Calculated properties

the gas-phase silylation SnCl4 + Si2H6 → Sn(SiH3)Cl3 + SiH3Cl; ωB97M-V//ωB97X-D3(BJ) (remark: not checked against measurements); ΔH‡ (298 K, singlet path, vs. separated reactants) 167.2 kJ/mol
clean (110) facet of W, reaction CF3COOH → C2OF3* + O* + H* (in which further bonds part too), 1.13 nm² cell, gas at 10 Pa; transition-state theory on r2SCAN+rVV10 (remark: this method missed its lab check on sticking probabilities); kB T² d ln k/dT for the reaction from the adsorbed state at 250 °C 0.48 eV; log10 of the prefactor of the reaction from the adsorbed state in s⁻¹ at 250 °C 13.3; log10(k/s⁻¹) from the adsorbed state at 250 °C 8.7; log10 of the reaction probability per impingement at T = 250 °C 0.0
wurtzite Al0.67Sc0.33N doped with 16.7% In on the cation sites, stress-free, one quasi-random Al24Sc16In8N48 cell, uniform polarization reversal through the layered hexagonal structure; DFT (LDA) (remark: the same calculation in r2SCAN+rVV10 missed its lab check; real films switch at far lower fields); forward intrinsic coercive field (maximum-slope estimate from the switching path) 12.0 MV/cm; Ec,int from the path's maximum slope, backward direction 12.4 MV/cm
amorphous In-Ga-Zn oxide (In:Ga:Zn = 3:1:1), O atom (bonded to 2 In and 1 Zn at 1.91 to 2.03 Å), defect-free, quenched sample 1; HSE06 on r2SCAN geometries (remark: such values missed their lab check; a learned potential made the glass); electric quadrupole coupling constant C_Q of the O-17 nucleus 4.24 MHz
amorphous In-Ga-Zn-O (In:Ga:Zn = 5:1:3), O atom (bonded to 4 In; 3.31 Å from the defect) at an O vacancy holding one H (charge -1; as H on metal; the missing O was bonded to 1 Ga and 2 Zn; nearest metals In at 1.6 Å, In at 1.8 Å, Zn at 1.9 Å, Zn at 3.5 Å and In at 3.6 Å); DFT (r2SCAN) (remark: not checked against measurements; a learned potential made the glass; it may ionize in a larger cell; metals trap two of the electrons, and in HSE06 such forms are almost never as stable as charge +1; without the cell's charged background, about 0.2 eV higher per unit of positive charge; with the core hole its sign may differ); O 1s binding energy shift in the initial-state approximation, relative to the O mean in the pristine film -0.17 eV; defect-induced initial-state shift in the O 1s binding energy of the same atom -0.07 eV
Ru(10-15) surface reaction *Ru(acac)3 → *Ru(acac)2 + *acac, acac: acetylacetonate; harmonic transition-state theory on r2SCAN+rVV10//rev-vdW-DF2 (remark: the same calculation in rev-vdW-DF2 missed its lab check on barriers; the barrier may be too low, as DFT didn't follow the whole path; the barrier may be far too high, as the path may not begin at the reactant's lowest pose); log10 k_fwd (s⁻¹) at 200 °C 6.3; log10 k_fwd (s⁻¹) at 300 °C 7.4; log10 k_fwd (s⁻¹) at 400 °C 8.2; log10(k_rev/s⁻¹) at 300 °C, per site at unit coverages -8.4; base-10 logarithm of the reactive sticking coefficient at 300 °C 0.0
zinc-blende BP (space group F-43m), nitrogen atom occupying a phosphorus lattice site (NP), neutral, 1e20 defects/cm³; HSE06 (partly with r2SCAN force constants) + T-matrix and Boltzmann transport (remark: the same calculation in r2SCAN missed its lab check); reduction in lattice thermal conductivity at 300 K 26 %; additional thermal resistivity at 300 K 0.65 m K/kW
corundum (Al2O3), complex formed by a chlorine atom occupying an oxygen lattice site and a nitrogen atom occupying an oxygen lattice site (ClO–NO), charge 0, atom: Cl with 4 Al at 2.10 to 2.28 Å, 1 N at 2.67 Å and 5 O at 2.69 to 2.73 Å, part of the defect; PBEsol ΔSCF on r2SCAN geometries (remark: such values missed their lab check, which had only other elements); Cl 2p core-level shift with respect to Cl_O in the +1 charge state -0.68 eV
gaseous SiCl3OCH(CH3)2, 10 Pa in 100 Pa of N2; unimolecular rate theory on CCSD(T)//PBE0-D3(BJ) (remark: the same calculation in ωB97M-V missed its lab check on main-group rates); log10 of the total unimolecular decomposition rate constant in s⁻¹ at 100 °C, one-step channels -18.7; log10 of the total unimolecular decomposition rate constant in s⁻¹ at 200 °C, one-step channels -11.8; log10 of the total unimolecular decomposition rate constant in s⁻¹ at 300 °C, one-step channels -7.3; log10 of the total unimolecular decomposition rate constant in s⁻¹ at 400 °C, one-step channels -4.1; T at which k_uni,tot = 0.01 s⁻¹ (one-step decomposition) 490 °C
gaseous TiOCl⁺, singlet, cation of: chlorooxotitanium; ωB97X-D3(BJ); distance between Ti and O 1.543 Å; distance between Ti and Cl 2.129 Å; angle between the Ti–Cl and Ti–O bonds 110 °
gaseous NbO2Br⁺, doublet, cation of: bromodioxoniobium; ωB97X-D3(BJ); harmonic wave number ν̃ of vibration 1 of 6 in order of increasing energy 140 cm-1; harmonic wave number ν̃ of vibration 2 of 6 in order of increasing energy 182 cm-1; harmonic wave number ν̃ of vibration 3 of 6 in order of increasing energy 218 cm-1; harmonic wave number ν̃ of vibration 4 of 6 in order of increasing energy 369 cm-1; harmonic wave number ν̃ of vibration 5 of 6 in order of increasing energy 665 cm-1; harmonic wave number ν̃ of vibration 6 of 6 in order of increasing energy 1073 cm-1
clean wurtzite ZnO(10-10) surface, reaction Zn* + 2 HCl(g) + THF(g) → Zn vacancy holding 2 H + ZnCl2(THF)(g) at a top Zn atom (originally bonded to 3 O), 1.34 nm² cell; ωB97M-V//r2SCAN+rVV10 (remark: not checked against measurements); overall reaction energy per atom removed -2.06 eV
interstitial H atom near the interface of a Si4O5N2 layer on Si(001), 0.5 Å into the amorphous Si4O5N2 from interface 1, bonded to 1 Si at charge +1, bonded to 1 Si at charge -1; DFT (r2SCAN) (remark: one site in one model; one charge is only metastable; includes a wider rearrangement of the stack; a lower state of another sort isn't counted; the H stays a proton, with its electrons on the stack's own atoms; not converged with the cell's size; the same calculation in HSE06 missed its lab check); Fermi energy relative to the Si VBM at which charge states +1 and 0 are equally stable 0.92 eV; Fermi energy relative to the Si VBM at which charge states 0 and -1 are equally stable -0.42 eV
gaseous Ru(NMe2)2, name: bis(dimethylamido)ruthenium; PBE0-D3(BJ)//ωB97X-D3(BJ); Eel(quintet) − Eel(triplet) 0.23 eV
polycrystalline face-centred cubic Ir wire with a 1-nm nonconductive liner, trench twice as deep as wide, 295 K, diffuse walls, no grain boundaries; r2SCAN + a Boltzmann-Landauer line model (remark: not checked against measurements; some of the line model's inputs missed their lab checks; the functionals differ widely on the bulk resistivity); normalized line resistance R/L for a 12 nm trench width 312 Ω/μm
heavily lutetium-doped ZnO (P63mc, 2.78% of the zinc replaced, 1.2×10²¹ dopant atoms/cm³), periodic array of neutral dopants, at the undoped r2SCAN lattice, no spin-orbit coupling; LAK on r2SCAN geometries (remark: the same calculation in HSE06 missed its lab check); theoretical bandgap shift of the undoped host with the same number of added electrons and a uniform compensating background -0.009 eV; optical band gap widening (undoped host, same electron concentration, jellium background) 1.313 eV; m*_opt (undoped host + jellium, same electron concentration) 0.469 m0; intraband plasma frequency of the pure host at equal electron doping with a homogeneous neutralizing background 1.86 eV